Simulation summary

Compound, System, Method, Remark, d_min(Mg–O) [Å], Longest Mg–O bond length [Å], Mg(surface)-Cl(adsorbate) bond distance [Å]
clean (100)-oriented MgO surface, "surface Mg atom (bonded to 5 O, and to Cl of the adsorbate; 0.1 Å above the adsorbate-free surface's top heavy atom; one of 3 alike) beside intact adsorbed Si2Cl6, at a coverage of 0.71/nm²", r²SCAN+rVV10, a bond of the surface opens, 2.01, 2.30, 2.55